Calculated properties

We ran r²SCAN on tetragonal yttrium palladium silicide (YPd2Si2) (I4/mmm, #139) and found that its ω_max is 450 1/cm, its average phonon wavenumber is 197 1/cm, its Debye characteristic temperature from the first moment of the phonon spectrum is 378 K, its widest phononic band gap is 92 1/cm, its ZPE is 36.7 meV/atom and its cV(298 K) is 0.318 J g⁻¹ K⁻¹.